Calculated properties

| formula | symmetry | case | theory | remark | result |
|---|---|---|---|---|---|
| gaseous Ag(OH) | - | name: hydroxosilver | binary-encounter-Bethe (BEB) theory on G0W0 levels//ωB97X-D3(BJ) | not checked against measurements | Maxwellian EII rate coefficient at kT_e = 2 eV 3e-16 m³/s; Maxwellian EII rate coefficient at kT_e = 3 eV 2.2e-15 m³/s; Maxwellian EII rate coefficient at kT_e = 5 eV 1.3e-14 m³/s; Maxwellian EII rate coefficient at kT_e = 10 eV 6.1e-14 m³/s |
| bare θ-TaN(0001), ending in Ta | - | surface Ta atom (bonded to H and 3 N, and to Si of the adsorbate; level with the adsorbate-free surface's top heavy atom) beside reacted SiMe3(NMe2) (split into C4H12NSi (on Ta), CH2 (on Ta) and H (on Ta)), coverage 1.12 per nm² | PBEsol ΔSCF on r2SCAN+rVV10 geometries | its lab check passed, but had no case like this; the surface is metastable, as it has a lower form; its calibration, in a metal, may not carry over; other products may be lower | Ta 4f7/2 binding energy (referenced to the Fermi level, calibrated to one measured line) 22.54 eV |
| aqueous conversion of [Pt(C2H6NO)(OH)3(H2O)] (octahedral, singlet, ligand bound by 1 alcohol O and 1 amine N) to [Pt(C2H7NO)(OH)4(H2O)] (octahedral, singlet, ligand bound by 1 amine N, protonated at alcohol O) | - | balanced by liquid water; ligand, in any protonation state: ethanolamine | ωB97M-V/SMD//B3LYP-D4 with 12 explicit outer waters and a learned potential's vibrations | not checked against measurements; unsure by about 10 kJ/mol | standard Gibbs free energy change at 25 °C 9.0 kJ mol⁻¹ |
| MgAl2O4 spinel | Fd-3m | interstitial Au, in the growth that favours it most, with chemical potentials relative to the elements of 0 eV for Au | r2SCAN with HSE06 band edges | a lower state may be missing; not checked against measurements | defect formation energy of the +2 charge state for EF at the valence band edge 2.26 eV; defect formation energy of the +1 charge state for EF at the valence band edge 4.03 eV; defect formation energy of the 0 charge state for EF at the valence band edge 9.94 eV; defect formation energy of the -1 charge state for EF at the valence band edge 14.97 eV; defect formation enthalpy with the Fermi energy at midgap 7.62 eV |